* zinc-blende indium phosphide, -0.75% uniaxial strain along [110]: optB88-vdW energy relative to the unstrained structure 0.376 meV/atom, stress along the uniaxial loading direction (positive for tension) -0.606 GPa
* magnesium sulfide (P63mc), -1.5% uniaxial strain along [1-100], other dimensions held: PBEsol+D3 energy relative to the unstrained structure 1.382 meV/atom, stress along the uniaxial loading direction (positive for tension) -1.325 GPa
* Si3Ge5 (Pm), -1% biaxial strain in the (010) plane: Tersoff (force field) energy relative to the unstrained structure 2.542 meV/atom, average in-plane stress (tensile positive) -1.912 GPa
* MgZnSe2 (Cm), -1.6% biaxial strain in the (100) plane: PET-MAD-S 1.6 (machine-learned potential) energy relative to the unstrained structure 3.460 meV/atom, average in-plane stress (tensile positive) -1.429 GPa
* SnSi3C2Ge2 (Pmm2), +3% biaxial strain in the (001) plane, other dimensions held: r2SCAN (remark: doubtful) energy relative to the unstrained structure 20.76 meV/atom
* rock-salt indium nitride, +1.6% uniaxial strain along [001]: MACE-MPA-0 (machine-learned potential) energy relative to the unstrained structure 1.945 meV/atom, stress along the uniaxial loading direction (positive for tension) 2.937 GPa
* KNbO2S (P4mm), +4.5% biaxial strain in the (001) plane, other dimensions held: MACE-MPA-0 (machine-learned potential) energy relative to the unstrained structure 49.15 meV/atom, average in-plane stress (tensile positive) 8.377 GPa
* SnGeO4 (P-421m), +1.5% shear strain between [001] and [110]: SevenNet-l3i5 (machine-learned potential) energy relative to the unstrained structure 0.786 meV/atom, shear stress τ 1.504 GPa
* Co3PtNi3 (R3m), +2% uniaxial strain along [0001], other dimensions held: EAM (force field) energy relative to the unstrained structure 4.111 meV/atom, stress along the uniaxial loading direction (positive for tension) 5.581 GPa
* rock-salt tantalum carbide (Fm-3m), -0.75% uniaxial strain along [111]: LDA (remark: doubtful: it includes the strain energy of another functional's geometry) energy relative to the unstrained structure -0.737 meV/atom
* CdZnCl4 (I-4), -1% biaxial strain in the (100) plane: PET-MAD-S 1.6 (machine-learned potential) energy relative to the unstrained structure 0.230 meV/atom, average in-plane stress (tensile positive) -0.140 GPa
* Bi2AsSb3Se4Te5, 2D slab, +2.4% uniaxial strain along a shortest lattice vector, other dimensions held: LDA energy relative to the unstrained structure 3.652 meV/atom, uniaxial stress as force per unit width (positive for tension) 1.645 N/m
* MgZn2O3 (C2/m), -0.8% uniaxial strain along [100]: rigid-ion Morse (force field) energy relative to the unstrained structure 0.529 meV/atom, stress along the uniaxial loading direction (positive for tension) -2.285 GPa
* Ge3Si3N8 (C2), +0.8% uniaxial strain along [001]: MACE-MPA-0 (machine-learned potential) energy relative to the unstrained structure 0.419 meV/atom, stress along the uniaxial loading direction (positive for tension) 1.578 GPa
* FeAl2O4 (Fd-3m), +2% uniaxial strain along [110], other dimensions held: MACE-MPA-0 (machine-learned potential) energy relative to the unstrained structure 3.684 meV/atom, stress along the uniaxial loading direction (positive for tension) 5.794 GPa
* Ga5As4Sb (R3m), -3% biaxial strain in the (10-10) plane, other dimensions held: PBE energy relative to the unstrained structure 21.87 meV/atom, average in-plane stress (tensile positive) -4.848 GPa
* Ga2TeSe (R3m), -3.6% biaxial strain in the (0001) plane, other dimensions held: PET-OMAD-S+D3(BJ) (machine-learned potential) energy relative to the unstrained structure 24.36 meV/atom, average in-plane stress (tensile positive) -4.665 GPa
* Sn2GeTe3 (P-3m1), -1.2% uniaxial strain along [1-100]: LDA energy relative to the unstrained structure 0.466 meV/atom, stress along the uniaxial loading direction (positive for tension) -0.566 GPa
* Sc2Ge2Se2S3 (P3m1), +1% biaxial strain in the (0001) plane: PBEsol (remark: doubtful: it includes the strain energy of another functional's geometry) energy relative to the unstrained structure 9.058 meV/atom
* AgInCl4 (C2/m), +1.5% biaxial strain in the (100) plane: LDA energy relative to the unstrained structure 2.138 meV/atom, average in-plane stress (tensile positive) 0.971 GPa
* 4H-Ge (P63/mmc), +2.25% biaxial strain in the (10-10) plane: MS2 energy relative to the unstrained structure 11.22 meV/atom, average in-plane stress (tensile positive) 3.297 GPa
* TiSi3O8 (P3m1), +4.5% biaxial strain in the (10-10) plane, other dimensions held: r2SCAN (remark: doubtful) energy relative to the unstrained structure 65.87 meV/atom
* sulfur (Pm-3m), +1% uniaxial strain along [111]: PBE (remark: doubtful: the k-mesh, or the interpolation on it, may be too coarse) energy relative to the unstrained structure -0.277 meV/atom, stress along the uniaxial loading direction (positive for tension) -0.082 GPa
* wurtzite ZnSe (P63mc), +1% biaxial strain in the (0001) plane: PBEsol energy relative to the unstrained structure 1.620 meV/atom, average in-plane stress (tensile positive) 1.283 GPa
* MgZn4O5 (Imm2), +2.4% uniaxial strain along [010], other dimensions held: PBEsol energy relative to the unstrained structure 4.156 meV/atom, stress along the uniaxial loading direction (positive for tension) 4.943 GPa
* Ta2Nb2AsBi3 (C2), +2% biaxial strain in the (001) plane, other dimensions held: LDA (remark: doubtful) energy relative to the unstrained structure 16.55 meV/atom
* Ba2LaNbO6 (C2/m), -2.4% biaxial strain in the (010) plane, other dimensions held: PBEsol energy relative to the unstrained structure 19.08 meV/atom, average in-plane stress (tensile positive) -8.549 GPa
* HfZr2NbO8 (Pmm2), +1.5% uniaxial strain along [100]: PET-MAD-S 1.6 (machine-learned potential) energy relative to the unstrained structure 2.089 meV/atom, stress along the uniaxial loading direction (positive for tension) 3.966 GPa
* CdZnSSe (R3m), -0.5% biaxial strain in the (0001) plane: PET-OMat-S (machine-learned potential) energy relative to the unstrained structure 0.343 meV/atom, average in-plane stress (tensile positive) -0.460 GPa
* GeSi3O8 (C2), -1% uniaxial strain along [010]: PET-MAD-S 1.6 (machine-learned potential) energy relative to the unstrained structure 0.209 meV/atom, stress along the uniaxial loading direction (positive for tension) -0.474 GPa
* WMo3N4 (P-6m2), +2.4% shear strain between [11-20] and [1-100]: PET-OMAD-S (machine-learned potential) energy relative to the unstrained structure 2.950 meV/atom, shear stress τ 4.067 GPa
* TiTa5Al2C4 (P3m1), -1.6% uniaxial strain along [11-20]: PET-MAD-S 1.6 (machine-learned potential) energy relative to the unstrained structure 2.644 meV/atom, stress along the uniaxial loading direction (positive for tension) -3.884 GPa